Calculated properties

With LDA, we obtain for Au2 Sb1 Sn1 (space group #123) (+1.6% [110] uniaxial strain) an electronic DOS in a window of about ±0.2 eV centered on the Fermi energy of 0.455 states/eV per atom and an average v_F of 11.12 10⁵ m/s.
Calculations on Fe3 Ni1 (space group #223) with AM05 yield a magnetic moment per atom of 2.1 μB/atom.